Computed values

## SnSi₆C (Cm, No. 8)
GGA-PBEsol results
remark: without LO-TO splitting
highest zone-center phonon frequency: 751 cm-1

## Al₃Ag₄MgCa₂ (P4̄m2, No. 115)
HSE results
density of states within about 0.4 eV of the Fermi level: 0.428 states/eV per atom

## Mo₂WTaN₄ (C2, No. 5), neutral W-on-Mo antisite (W_{Mo}) (site 2 of 2), 24 atoms/cell
GGA-PBEsol results
density of states within about 0.4 eV of the Fermi level: 0.494 states/eV per atom

## Pt4Se3SO16 (Imm2)
mBEEF results
remark: doubtful: it includes the strain energy of another functional's geometry
energy of mixing from PtSeO4 and PtSO4 in the Cmcm structure: 1.001 meV/atom

## NbTa₄Hf₃C₈ (Cm, No. 8), neutral Hf vacancy (V_{Hf}) (site 3 of 3), 48-atom cell, chemical potentials of the pure elements
GGA-PBEsol results
formation energy: 6.64 eV

## TiZrS₂Se₂, two-dimensional structure
GGA-PBEsol results
remark: doubtful
work function: 5.46 eV

## Ga₅CoSr (P4/mmm, No. 123), La dopant on a Sr site (La_{Sr}), on 1 of 4 sublattice sites
HSE results
density of states within about 0.4 eV of the Fermi level: 0.293 states/eV per atom

## SnSc₂MgO₆ (101̄0) (P3̄m1, No. 164), 11.6 Å thick film
GGA-PBEsol results
electron affinity: 3.92 eV